When a Cl atom (bonded to Al and 2 Ru of the surface; one of 2 alike) of reacted WCl5 (split into Cl3W (on Al and Ru) and 2 × Cl (on Al and Ru)) on clean (110)-oriented RuAl surface (coverage 1.00 per nm²) is calculated with r2SCAN+rVV10 (remark: other products may be lower), the Cl(adsorbate)-Al(surface) bond distance is 2.39 Å, the shortest Cl(adsorbate)–Ru(surface) bond length is 2.47 Å, the Cl-Ru bond length to surface (max) is 2.50 Å and the height z (z = 0 at the top heavy atom of the adsorbate-free surface) is 1.9 Å.